{"formula": "triclinic Rb2TlNp2O7 (rubidium thallium neptunium oxide)", "sg": "P-1", "case": "237Np Mössbauer spectroscopy", "xc": "r2SCAN meta-GGA", "mean isomer shift against NpAl2 [mm/s]": -46}
{"formula": "NaNp5S8", "sg": "I-4", "case": "237Np Mössbauer spectrum", "xc": "r2SCAN meta-GGA", "mean isomer shift against NpAl2 [mm/s]": 26}
{"formula": "triclinic LiNp4O12 (lithium neptunium oxide)", "sg": "P-1", "case": "237Np Mössbauer spectroscopy", "xc": "r2SCAN meta-GGA", "mean isomer shift against NpAl2 [mm/s]": -49}
{"formula": "Cs2LaNp3O12", "sg": "C2/m", "case": "237Np Mössbauer spectrum", "xc": "r2SCAN meta-GGA", "mean isomer shift against NpAl2 [mm/s]": -68}
{"formula": "monoclinic Ba3ScNp2O9 (barium scandium neptunium oxide)", "sg": "Cm", "case": "237Np Mössbauer spectroscopy", "xc": "r2SCAN meta-GGA", "mean isomer shift against NpAl2 [mm/s]": -26}
{"formula": "KNp3O9", "sg": "P1", "case": "237Np Mössbauer spectrum", "xc": "r2SCAN meta-GGA", "mean isomer shift against NpAl2 [mm/s]": -51}
{"formula": "monoclinic Np3HfZr2N6 (neptunium hafnium zirconium nitride)", "sg": "C2/m", "case": "237Np Mössbauer spectroscopy", "xc": "r2SCAN meta-GGA", "mean isomer shift against NpAl2 [mm/s]": 2}
{"formula": "triclinic Np3CmO8", "sg": "P-1", "case": "237Np Mössbauer spectroscopy", "xc": "r2SCAN meta-GGA", "mean isomer shift against NpAl2 [mm/s]": -12}
{"formula": "monoclinic CsHg2Np3Cl12 (cesium mercury neptunium chloride)", "sg": "C2/m", "case": "237Np Mössbauer spectroscopy", "xc": "r2SCAN meta-GGA", "mean isomer shift against NpAl2 [mm/s]": 14}
{"formula": "Rb2Np3O8(TeO3)2", "sg": "P-1", "case": "237Np Mössbauer spectrum", "xc": "r2SCAN meta-GGA", "mean isomer shift against NpAl2 [mm/s]": -50}
{"formula": "tetragonal Rb4NaNp3O12 (rubidium sodium neptunium oxide)", "sg": "I4/mmm", "case": "237Np Mössbauer spectroscopy", "xc": "r2SCAN meta-GGA", "mean isomer shift against NpAl2 [mm/s]": -65}
{"formula": "monoclinic YNp5P6 (yttrium neptunium phosphide)", "sg": "C2/m", "case": "237Np Mössbauer spectroscopy", "xc": "r2SCAN meta-GGA", "mean isomer shift against NpAl2 [mm/s]": 13}
{"formula": "trigonal K3NiNp2O9 (potassium nickel neptunium oxide)", "sg": "P3m1", "case": "237Np Mössbauer spectroscopy", "xc": "r2SCAN meta-GGA", "mean isomer shift against NpAl2 [mm/s]": -67}
{"formula": "Cs4LiNp3O12", "sg": "I4/mmm", "case": "237Np Mössbauer spectrum", "xc": "r2SCAN meta-GGA", "mean isomer shift against NpAl2 [mm/s]": -62}
{"formula": "triclinic NpO2(NO3)2·3H2O", "sg": "P-1", "case": "237Np Mössbauer spectroscopy", "xc": "r2SCAN+rVV10", "mean isomer shift against NpAl2 [mm/s]": -43}